{"compound": "orthorhombic Mo2Ti2CN3", "space_group": "#44", "system": "strained +2.25% in shear between [001] and [100]", "method": "DFT-PBE", "electronic density of states near the Fermi level (within about 0.2 eV) [states/eV per atom]": 0.375, "total energy per atom referenced to zero strain [meV/atom]": 2.639, "τ [GPa]": 3.752}